Computed values

hydroxylated monoclinic HfO$_2$(-111) with 2.3 × 10¹⁴ terminal and 2.3 × 10¹⁴ bridging OH cm⁻², after adsorbing 0.8 × 10¹⁴ HF cm⁻², lateral cell area of 1.31 nm² by r2SCAN+rVV10 -> mean Bader charge (added H bonded to 1 O) 0.65 e, mean H-O bond length (added H bonded to 1 O) 1.019 Å
an N vacancy near the interface of pseudomorphic Al0.5Ga0.5N on GaN(0001), 6.2 Å into the GaN from interface 2, the N face, (000-1), of GaN against Al0.5Ga0.5N, at a site bonded to 4 Ga, Fermi level at the VBM of GaN, against N2 molecules by HSE06 (remark: one site in one model; not checked against measurements) -> formation energy (charge +3) 0.17 eV, formation energy (charge +2) 0.67 eV, formation energy (charge +1) 1.07 eV, formation energy (charge 0) 4.19 eV, formation energy (charge -1) 7.37 eV
bare (10-10) face of GaN, S atom (in SH; bonded to H, and to Ga of the surface) of reacted H2S (split into SH (on Ga) and H (on N)), coverage 1.01 × 10¹⁴ cm⁻² by r2SCAN ΔSCF on r2SCAN+rVV10 geometries (remark: its lab check passed, but had no case like this; other products may be lower) -> core-level S 2p3/2 binding energy (from the vacuum level of the adsorbate-free surface, calibrated to one measured line) 166.98 eV
monoclinic ordered Hf$_{0.5}$Zr$_{0.5}$O$_2$ (Pc), titanium incorporated on the hafnium sublattice (TiHf), alloy with ordered site occupancies, energetically preferred defect structure taken separately for each charge by HSE06 (remark: the supercell may bias an open shell's anisotropy; not checked against measurements) -> slope of the formation energy with tensile biaxial strain in the (001) plane (charge -2, Fermi level at the valence band top) -43 meV/%, slope of the formation energy with tensile strain under uniaxial stress along [100] (charge -2, Fermi level at the valence band top) 37 meV/%
a shorted capacitor of polar (Pca21) Hf0.5Zr0.5O2 (111) between Ru(0001) electrodes, 6 cation planes thick, ordered alloy, hcp Ru strained to fit the film, abrupt single-domain model, polarization counted from cubic fluorite, with 1/4 O added for each outermost cation at its top interface, polarized toward the top interface by PBEsol on r2SCAN+rVV10 geometries (remark: the same calculation in HSE06 missed its lab check) -> electron barrier (interface that the polarization points away from) 1.57 eV, electron barrier (interface that the polarization points toward) 1.70 eV, hole barrier (interface that the polarization points away from) 2.46 eV, hole barrier (interface that the polarization points toward) 2.33 eV
the reaction SiFCH3* → CH3* + SiF* on Si-terminated hexagonal MoSi2(10-11) by RPBE//rev-vdW-DF2 -> activation barrier from the adsorbed reactant 1.20 eV
cubic Al (Fm-3m), Ru_Al-H_i pair, 108-atom host supercell by RPBE on rescaled r2SCAN geometries (remark: not checked against measurements; takes r2SCAN's k-mesh correction, which is too large for this functional) -> binding energy (of the most stable configuration found, positive if they attract) 0.055 eV
β-Ga2O3 (C2/m) with Ge on 2.5% of the Ga sites (9.5×10²⁰ cm⁻³), periodic array of neutral dopants, site beside 4 O, at the undoped r2SCAN lattice, site symmetry m, no spin-orbit coupling by TASK on r2SCAN geometries (remark: not checked against measurements; another form is close in energy, and other methods may prefer it) -> band velocity relative to the undoped band's (corrected for the array's band folding, at the Fermi surface) 0.99, spectral weight kept by the unfolded band (at the Fermi surface) 95 %, share of the band on Ge (at the Fermi surface) 4.3 %, share of the band on the replaced atom before doping (at the Fermi surface) 1.3 %
intermediate in the aqueous oxidation of the Si-Si bond of Si(SiH3)(SnH3)(OH)-SiH3 (a cluster model of SiGeSn) by peracetic acid, 3 further explicit waters, etchant at 1 mol/L, multistep oxidation; at this point: adduct by ωB97M-V/SMD//B3LYP-D4 -> Si-Si Wiberg bond order (bond to the leaving group) 0.94, intrinsic atomic orbital charge on the central Si 0.84 e, intrinsic atomic orbital charge on the leaving Si 0.34 e
H interstitial in amorphous In-Ga-Zn-O (In:Ga:Zn = 1:1:4), sample #2 (156 atoms), Fermi level at the CBM, relative to ½H$_2$ by HSE06 (relaxed in HSE06) (remark: a learned potential made the glass; not checked against measurements; includes a lasting rearrangement of the glass) -> formation energy at the most stable site (charge -1, as a hydroxyl beside two trapped electrons) 0.29 eV
a-InGaO (In:Ga = 1:1), O atom (bonded to 2 In and 1 Ga; 2.56 Å from the defect) at an O vacancy (charge 0; the missing O was bonded to 1 In and 3 Ga; nearest metals In at 1.5 Å, Ga at 1.6 Å, Ga at 2.7 Å, Ga at 2.7 Å and Ga at 3.1 Å) by HSE06 on r2SCAN geometries (remark: such values missed their lab check; a learned potential made the glass; includes a lasting rearrangement of the glass) -> quadrupole coupling C_Q of ¹⁷O 6.10 MHz
adsorbed CH$_2$CC on W(110) by RPBE//rev-vdW-DF2 (remark: the same calculation in rev-vdW-DF2 missed its lab check) -> formation energy (against CH4(g) and H2(g)) 2.91 eV
HfO$_2$ (amorphous) contacted on both sides by TiN(001), N atom (bonded to 5 Ti at 2.11 to 2.23 Å and 1 Hf at 2.13 Å; in the electrode's outer plane) in a stack by LAK ΔSCF on r2SCAN geometries (remark: atoms' shifts narrowly missed their lab check; one small model of the interface; the stack has a lower, rebuilt form) -> core-level N 1s binding energy (from the Fermi level, calibrated to one measured line) 397.27 eV, core-level N 1s binding-energy shift (relative to the mean line inside the electrode) 0.21 eV
e + GeO(OH)$_2$ → OH + GeO(OH)+ + 2e (dissociative ionization, gas phase) by CCSD(T)//ωB97X-D3(BJ) (remark: not checked against measurements) -> thermochemical threshold energy at 0 K 13.26 eV
Si2=N• dangling bond near the Si$_4$O$_5$N$_2$/Si(001) interface, 3.7 Å into the amorphous Si4O5N2 from interface 2, total charge 0, reaction: N-H + H′2 → N-H′ + HH′ by r2SCAN + transition-state theory with a kT/h prefactor (remark: one path at one site in one model; not checked against measurements) -> log10 of the zero-point-corrected forward rate per second (at 125 °C) -28.1, log10 of the zero-point-corrected forward rate per second (at 400 °C) -11.1, log10 of the zero-point-corrected reverse rate per second (at 125 °C) -25.9, log10 of the zero-point-corrected reverse rate per second (at 400 °C) -9.8
Ta_2 supported on non-terminated Ge(100) with a p(2×2) buckled-dimer structure, best structure found, including reacted configurations by rev-vdW-DF2 (remark: the same calculation in r2SCAN+rVV10 missed its lab check; may include a change of the surface itself; it reacts with the surface, and a lower structure may well be missing) -> binding energy per atom against isolated adatoms (positive if bound) 0.34 eV, energy per atom relative to the bulk metal 1.30 eV, binding energy per atom against free atoms (positive if bound) 6.96 eV
orthorhombic Ni$_3$Hf$_2$Si$_4$ (Cmce), relaxed using the r2SCAN functional, a the shortest axis and b the longest by r2SCAN -> product ρλ of resistivity and mean free path (constant mean free path, along a) 14.3 ×10⁻¹⁶ Ω m², product ρλ of resistivity and mean free path (constant mean free path, along b) 37.6 ×10⁻¹⁶ Ω m², product ρλ of resistivity and mean free path (constant mean free path, along c) 19.3 ×10⁻¹⁶ Ω m², product ρλ of resistivity and mean free path (constant mean free path, from the conductivity's mean over directions) 20.3 ×10⁻¹⁶ Ω m²
gas-phase DEA reaction SeI$_2$ + e⁻ → SeI⁻ + I by ωB97M-V//ωB97X-D3(BJ) (remark: not checked against measurements) -> thermochemical threshold energy at 0 K -1.04 eV
gaseous OsO3F2, name: difluorotrioxoosmium by ωB97X-D3(BJ) -> zero-point energy 0.412 eV, lowest harmonic wavenumber 212 cm-1, highest harmonic wavenumber 1080 cm-1
gaseous Ir(triaz)3, triaz: 1,3-diisopropyltriazenido by ωB97M-V//PBE0-D3(BJ) -> ground-state spin multiplicity 1
a-TiO$_2$ slab with 4.1 surface OH per nm², reaction HfCl4 → HfCl3* + Cl*, lateral cell area: 1.46 nm² by r2SCAN+rVV10 (remark: one patch of a glass that a learned potential made) -> Bader charge of the reacting O atom at the transition state -1.26 e, Bader charge of the reacting Ti atom at the transition state 2.31 e, Bader charge of the reacting Hf atom at the transition state 2.55 e, Bader charge of the reacting Cl atom at the transition state -0.62 e
reaction of the F⁻ anion with Si(OH)$_3$–SnH$_3$ (model compound for SiGeSn) that cleaves the Si–Sn linkage in water, associative pathway, 3 additional explicit waters, etchant concentration 1 mol/L by r2SCAN-D4/SMD//B3LYP-D4 (remark: this method missed its lab check) -> Gibbs energy of the reactant complex relative to the separated reactants (25 °C) 5.7 kJ/mol, Gibbs energy of the first transition state relative to the separated reactants (Si-F forms, 25 °C) 29.7 kJ/mol, Gibbs energy of the first intermediate relative to the separated reactants (adduct, 25 °C) 10.8 kJ/mol, Gibbs energy of the second intermediate relative to the separated reactants (with the bond broken and a new group on the center, 25 °C) -51.2 kJ/mol, Gibbs energy of the third transition state relative to the separated reactants (H transfer, 25 °C) -15.5 kJ/mol, Gibbs energy of the product complex relative to the separated reactants (25 °C) -65.7 kJ/mol
rock-salt MgO with 8 Sr for Mg in 16 formula units, one quasi-random cell, stress-free, space group P1, pseudocubic axes a ≤ b ≤ c, single domain at 0 K and fixed strain by PBEsol (remark: not checked against measurements; r2SCAN+rVV10 misses the rise in permittivity seen in real (Be,Mg)O films) -> permittivity between fields of ±1 MV/cm (along b) 15.9, polarization induced by 1 MV/cm (along b, in the stiffer sense) 1.30 μC/cm², energy density stored at 1 MV/cm (along b, in the stiffer sense) 0.65 J/cm³, polarization induced by 1 MV/cm (along b, in the softer sense) 1.34 μC/cm², energy density stored at 1 MV/cm (along b, in the softer sense) 0.67 J/cm³
amorphous InGaZnO4 (cooled at 270 K/ps), O atom (bonded to 1 In, 1 Ga and 1 Zn; 3.95 Å from the defect) at an O vacancy (charge +2; the missing O was bonded to 2 In and 2 Zn; nearest metals In at 2.2 Å, In at 2.4 Å, Zn at 2.7 Å, Zn at 2.9 Å and Zn at 3.1 Å) by HSE06 on r2SCAN geometries (remark: such values missed their lab check; a learned potential made the glass) -> quadrupole coupling C_Q of ¹⁷O 4.72 MHz